Simulation summary

KBaNpO$_{4}$ (space group I4mm) | HSE | computed least direct gap: 3.22 eV
SrPdCl6 (space group R-3m) | HSE | computed least direct gap: 1.77 eV | computed band gap with spin-orbit coupling: 1.75 eV
YAuSnTe$_{3}$ (space group Pnma) | HSE | computed least direct gap: 1.44 eV | computed band gap with spin-orbit coupling: 0.94 eV | computed least direct gap with spin-orbit coupling: 1.31 eV
Li$_{3}$Sc$_{3}$RhO$_{8}$ (space group R$\bar{3}$m) | HSE | computed least direct gap: 1.82 eV
HgIn2NpBr6 (space group R3) | HSE | computed least direct gap: 1.54 eV
Ba$_{2}$Fe$_{2}$OSe$_{2}$F$_{2}$ (space group I4/mmm) | HSE | computed least direct gap: 3.17 eV
EuMnPO (space group Pmc2$_{1}$) | HSE | computed least direct gap: 0.36 eV
NaNi(SO4)F (space group C2/c) | HSE | computed least direct gap: 5.79 eV